DFT results

When an O atom (of a hydroxyl; neighbours Ga at 1.92 Å (which has 5 O), Zn at 2.00 Å (4 O); H at 0.995 Å; 1.0 Å from the defect) at interstitial H (charge +1; as a hydroxyl; nearest metals Ga at 2.3 Å, Zn at 2.5 Å, Zn at 2.9 Å, In at 3.0 Å and In at 3.1 Å) in amorphous In-Ga-Zn oxide (In:Ga:Zn = 2:2:1) is calculated with LAK ΔSCF on r2SCAN geometries (remark: a learned potential made the glass; without the cell's charged background, about 0.2 eV higher per unit of positive charge), the core-electron binding energy shift ΔCEBE of O 1s from the O mean in the defect-free film is 1.60 eV.
When an O atom (bonded to 2 In and 1 Zn; 2.61 Å from the defect) at interstitial H (charge -1; as H on metal; nearest metals In at 1.8 Å, In at 2.0 Å, Ga at 3.0 Å, Ga at 3.0 Å and In at 3.1 Å) in amorphous InGaZnO$_{4}$ is calculated with LAK on r2SCAN geometries (remark: such values missed their lab check; a learned potential made the glass; usually not the lowest form at this charge; includes a lasting rearrangement of the glass), the ¹⁷O C_Q is 5.00 MHz.
When butanal adsorbed on Si(100)-(2×1) with H-Si-Si-H surface dimers (one H per dimer atom) (1.18 nm² cell) is calculated with rev-vdW-DF2//r2SCAN+rVV10 (remark: not checked against measurements), the energy of molecular adsorption, with negative values meaning bound is -0.33 eV.
We ran HSE06 on r2SCAN geometries on an O atom (bonded to 1 In, 1 Ga and 1 Zn; 3.12 Å from the defect) at an O vacancy holding one H (charge +1; as H on metal; the missing O was bonded to 2 In and 2 Zn; nearest metals Zn at 1.8 Å, Zn at 2.0 Å, In at 2.3 Å, In at 2.6 Å and Ga at 3.4 Å) in amorphous InGaZnO_x (In/Ga/Zn molar ratio 2/1/1) (remark: such values missed their lab check; a learned potential made the glass) and found that its ¹⁷O C_Q is 3.66 MHz.